DFT results

A Zn atom (bonded to 5 O; to 4 O without the defect; 2.85 Å from the defect) at interstitial H (charge -1; as a hydroxyl; nearest metals Ga at 2.4 Å, Ga at 2.5 Å, Zn at 2.5 Å, Ga at 2.6 Å and In at 2.7 Å) in amorphous InGaZnO4 cooled from the melt at 3 K/ps was studied in LAK on r2SCAN geometries (remark: such values missed their lab check; a learned potential made the glass; metals trap two of the electrons, and in HSE06 such forms are almost never as stable as charge +1; includes a lasting rearrangement of the glass), where its ⁶⁷Zn quadrupolar coupling constant C_Q equals 22.2 MHz.